crystal & space group & system & method & result & measured \\
\hline
t-zirconia & - & +0.75% (110) biaxial strain & HSE06@PBE & theoretical smallest direct gap 6.111 eV & ZrO2 (tetragonal, P42/nmc): smallest direct gap = 5.87 eV (film, nanostructure, 5 nm layers in Al2O3 nanolaminate, Al2O3 absorption subtracted, optical transmission and reflection) \\
AgBiPCl & Pmn2$_{1}$ & [100] axis strained uniaxially by -0.75% & PBE0 & theoretical smallest direct gap 1.606 eV & - \\
ordered Zr$_{0.5}$Ti$_{0.5}$Te$_{2}$ & - & free-standing 2D crystal, +2.4% equibiaxial in-plane strain & DFT-HSE06 & theoretical band gap 0.00 eV & - \\
MgCaO$_{2}$ & R-3m & +2% equibiaxial strain in (11-20), other strain components zero & DFT-PBEsol & hole mass (harmonic mean over directions) 0.858 m_e; energy relative to the unstrained cell 8.273 meV/atom; mean in-plane stress, positive in tension 5.922 GPa & - \\